r2SCAN+U, of the electrons alone, at long wavelengths predicts that SrSmCoO4 [I4mm] has a birefringence of 0.018 and a refractive index of 2.319.
r2SCAN, of the electrons alone, at long wavelengths predicts that Cu$_{2}$BeSiTe$_{4}$ [I-42m] has a birefringence of 0.115 and a refractive index of 3.273.
r2SCAN, of the electrons alone, at long wavelengths predicts that CaMgF4 [C2/c] has a birefringence of 0.017 and a refractive index of 1.442.
PBEsol+U, on the structure from r2SCAN+rVV10, of the electrons alone, at long wavelengths predicts that Cs$_{2}$MnSnTe$_{4}$ [Fddd] has a birefringence of 0.390 and a refractive index of 2.597.
PBE0, of the electrons alone, at long wavelengths gives monoclinic La$_{2}$SiO$_{5}$ a birefringence of 0.035 and a refractive index of 1.848. As measured, La2SiO5 (P21/c) has a refractive index of 1.875 (at 589 nm, greatest principal value).
PBE0, of the electrons alone, at long wavelengths gives CaAs$_{2}$O$_{6}$ [P-31m] a birefringence of 0.160 and a refractive index of 1.785. As measured, CaAs2O6 (P-31m) has a refractive index of 1.629 (at 589 nm, least principal value).
r2SCAN, of the electrons alone, at long wavelengths predicts that Ca4Ta2O9 [P-3c1] has a birefringence of 0.031 and a refractive index of 1.907.
r2SCANh, of the electrons alone, at long wavelengths predicts that SrTi$_{6}$O$_{13}$ [P-1] has a birefringence of 0.088 and a refractive index of 2.280.
r2SCAN, of the electrons alone, at long wavelengths gives anhydrite (CaSO$_{4}$) [Cmcm] a birefringence of 0.057 and a refractive index of 1.608. Experimentally, it has a size of the birefringence of 0.044 (anhydrite, at 589 nm, gamma minus alpha) and a refractive index of 1.575 (anhydrite, at 589 nm, single listed index).
HSE06, of the electrons alone, at long wavelengths predicts that Sr$_{2}$Ti$_{3}$O$_{8}$ [Cmm2] has a birefringence of 0.029 and a refractive index of 2.165.
PBEsol+U, on the structure from r2SCAN+U, of the electrons alone, at long wavelengths gives Fe$_{2}$O(PO$_{4}$) [C2/c] a birefringence of 0.925 and a refractive index of 2.849.
r2SCANh, of the electrons alone, at long wavelengths predicts that AgHg2BS4 [Pmn21] has a birefringence of 0.123 and a refractive index of 2.701.
r2SCANh, of the electrons alone, at long wavelengths predicts that Ba$_{3}$Er$_{4}$O$_{9}$ [R32] has a birefringence of 0.030 and a refractive index of 1.935.
r2SCANh, of the electrons alone, at long wavelengths predicts that Mg2TiO4 [P4122] has a birefringence of 0.021 and a refractive index of 1.905. Measurements on Mg2TiO4 (cubic, Fd-3m) find a refractive index of 1.959 (at 589 nm).
r2SCAN, of the electrons alone, at long wavelengths gives BeTe [F-43m] a birefringence of 0.000 and a refractive index of 2.623. When it is measured, the refractive index is 2.65 (at 589 nm).
r2SCAN, of the electrons alone, at long wavelengths gives defect chalcopyrite ZnGa2Te4 [I-4] a birefringence of 0.024 and a refractive index of 3.012.